Calculated properties

Crystal & Symmetry & Case & Method & Remark & Result & measured \\
\hline
diamond cubic Si & Fd-3m & interstitial Cr, net spin 5 μB at charge +1 and 4 μB at charge 0 & r2SCAN meta-GGA & this method missed its lab check & (+/0) charge transition level above the VBM 0.73 eV; (+/0) charge transition level below the CBM 0.04 eV & Si (Fd-3m): defect level above the valence band 0.95 eV (for Cr, donor (0/+), interstitial), defect level below the conduction band 0.22 eV (for Cr, donor 0/+, interstitial) \\
zinc-blende SiC & - & Pt_Si defect & HSE06 hybrid DFT & spin-orbit coupling matters here, and is left out; less sure for a partly filled d or f shell & (2+/+) charge transition level above the VBM 0.72 eV; (2+/+) charge transition level below the CBM 1.51 eV; (+/0) charge transition level above the VBM 1.22 eV; (+/0) charge transition level below the CBM 1.01 eV; (0/-) charge transition level above the VBM 1.72 eV; (0/-) charge transition level below the CBM 0.50 eV & - \\
ferroelectric orthorhombic HfO2 & - & Bi_Hf defect & HSE06 hybrid DFT & spin-orbit coupling matters here, and is left out; the host's gap may be too narrow; this method missed its lab check & (+/-) charge transition level above the VBM 2.04 eV; (+/-) charge transition level below the CBM 4.03 eV & - \\
NO on Se's site in free-standing monolayer 2H-WSe2 & - & - & dielectric-dependent range-separated hybrid r²SCAN & such values missed their lab check & (+/0) charge transition level above the VBM 0.32 eV; (+/0) charge transition level below the CBM 2.25 eV; (+1/0) charge transition level relative to the vacuum level -5.44 eV; (0/-) charge transition level above the VBM 1.37 eV; (0/-) charge transition level below the CBM 1.20 eV; (0/-1) charge transition level relative to the vacuum level -4.39 eV & - \\
free-standing 2H-WS2 monolayer with an adsorbed Ag atom & - & - & r²SCAN+rVV10+SOC & such values missed their lab check & (+/0) charge transition level above the VBM 0.71 eV; (+/0) charge transition level below the CBM 1.00 eV; (+1/0) charge transition level relative to the vacuum level -5.02 eV; (0/-) charge transition level above the VBM 2.00 eV; (0/-) charge transition level below the CBM -0.29 eV; (0/-1) charge transition level relative to the vacuum level -3.72 eV & - \\
alpha-Si3N4 & - & Ar_i defect & HSE06 hybrid DFT & the carriers may be the host's own; a lower state may be missing; a charge may not be stable; the host's gap may be too narrow; this method missed its lab check & (0/2-) charge transition level above the VBM 5.55 eV; (0/2-) charge transition level below the CBM 0.58 eV & - \\
vacancy of Sb in free-standing monolayer antimonene (buckled honeycomb) & - & - & HSE06 hybrid DFT & depends on the cell's size; a charge is only barely stable; such values missed their lab check & (+/0) charge transition level above the VBM 0.06 eV; (+/0) charge transition level below the CBM 1.74 eV; (+1/0) charge transition level relative to the vacuum level -5.18 eV & - \\
beta-Ga2O3 & C2/m, #12 & Pt_Ga defect, charge-state-specific ground-state geometry & DD-r²SCAN & not checked against measurements & (0/-) charge transition level above the VBM 4.90 eV; pressure coefficient of the (0/-1) transition level relative to the valence band maximum 19 meV/GPa; pressure coefficient of the energy separation from the (0/-1) level up to the CBM 25 meV/GPa & - \\
ZnInGaO4 & R3m, #160 & Cd_Ga defect & HSE06 hybrid DFT & the host's gap may be too narrow; not checked against measurements & (0/-) charge transition level above the VBM 0.83 eV; (0/-) charge transition level below the CBM 2.20 eV & - \\
InP & - & Li_i defect & DD-RSH-CAM + a hydrogenic model with r²SCAN's band mass & a lower state may be missing; this method missed its lab check & (+/0) charge transition level above the VBM 1.45 eV; (+/0) charge transition level below the CBM 0.00 eV & - \\
cuprite (Cu2O) & - & B_O defect & G0W0@r²SCAN + r²SCAN relaxation energies & spin-orbit coupling matters here, and is left out; the carriers probably lie mostly on the host's atoms; not converged with the cell's size; not checked against measurements & (+/0) charge transition level above the VBM 0.59 eV & - \\
Si2ON2 & Cmc2_1, #36 & B_N defect & HSE06 hybrid DFT & the host's gap may be too narrow & (4+/2+) charge transition level above the VBM 0.50 eV; (4+/2+) charge transition level below the CBM 6.10 eV; (2+/0) charge transition level above the VBM 0.70 eV; (2+/0) charge transition level below the CBM 5.90 eV; (0/-) charge transition level above the VBM 3.18 eV; (0/-) charge transition level below the CBM 3.42 eV & - \\
GeSi3 & P-4m2 & Te on Ge's site, an ordered alloy & DD-RSH-CAM & a less sure level; may be too deep; this method missed its lab check & (2+/+) charge transition level above the VBM 0.49 eV; (2+/+) charge transition level below the CBM 0.41 eV & - \\
diamond (C) & - & B_C defect & r²SCAN with HSE06 band edges & may be too deep; the host's gap may be too narrow; only probably shallow; this method missed its lab check & (0/-) charge transition level above the VBM 0.28 eV; (0/-) charge transition level below the CBM 5.02 eV & C (diamond, Fd-3m): defect level above the valence band 0.37 eV (for B, acceptor, type IIb), defect level above the valence band 370 meV (for B, shallow acceptor) \\
AlN & - & Ni_Al defect, M_tot = 3 μ_B at q = 0, M_tot = 2 μ_B at q = -1 & HSE06 hybrid DFT & - & (0/-) charge transition level above the VBM 2.21 eV; (0/-) charge transition level below the CBM 3.38 eV & - \\
Co on Mo's site in free-standing monolayer 2H-MoTe2 & - & - & dielectric-dependent range-separated hybrid r²SCAN & such values missed their lab check & (2+/+) charge transition level above the VBM -0.19 eV; (2+/+) charge transition level below the CBM 2.09 eV; (+2/+1) charge transition level relative to the vacuum level -5.59 eV; (+/0) charge transition level above the VBM 0.51 eV; (+/0) charge transition level below the CBM 1.39 eV; (+1/0) charge transition level relative to the vacuum level -4.89 eV & - \\